First-principles data

formula, symmetry, case, method, remark, result, experimental value
Ta4GaSi, P4/nbm, -, r²SCAN, -, density 13.87 g/cm^3; energy relative to competing phases 23 meV/atom; E_coh per atom 7.01 eV/atom; total density of states (TDOS) at EF 0.50 per eV per atom, -
wurtzite ZnO, "P63mc, #186", -, r2SCAN+rVV10, -, theoretical band gap 1.2 eV, "band gap = 3.37 eV (wurtzite, bulk)"
TiPr7Cs24O24, "Cm, #8", -, r2SCAN0, 4f levels left out, theoretical band gap 1.6 eV, -
MgDy2Si2, "P4/mbm, #127", (201) slab, r²SCAN, -, surface formation energy 1.4 J m⁻², -
WSi, "P4/nmm, #129", (110) slab, RPBE, -, DFT (RPBE) adsorption energy for C* 1.48 eV; DFT (RPBE) adsorption energy for O* -0.72 eV; difference in energy of adsorption (C minus O) at the GGA-RPBE level 2.20 eV, -
Ga4Rh2Sc5, "Pbam, #55", (111) slab, r²SCAN, -, electron work function 3.5 eV, -
zinc blende GaP, "F-43m, #216", "(110) slab, sites: 1", "RPA, on RPBE's structures", -, CO adsorption energy (RPA) -0.23 eV, -
Al2OsPa, "Fm-3m, #225", -, r²SCAN, -, E_f -0.2 eV/atom, -
Fe4Y3HoGe8O28, "P1, #1", -, PBEsol, -, K0 103 GPa, -
BiRh2Sb, "P-6m2, #187", -, r2SCAN+rVV10, -, density 11.23 g/cm^3; energy relative to competing phases 21 meV/atom; E_coh per atom 4.60 eV/atom; total density of states (TDOS) at EF 0.50 per eV per atom, -
Fe2Ba3O6, "P21/c, #14", -, r²SCAN, -, modulus of rigidity (G) 20 GPa; E 54 GPa, -
CsNa2PS4, I-42m, -, r²SCAN, -, E_f -1.1 eV/atom, -